## SnHf₂S₆ [C2/m, monoclinic], two-dimensional (2D) nanosheet, 1 ML
optB88-vdW results
ionization potential: 6.96 eV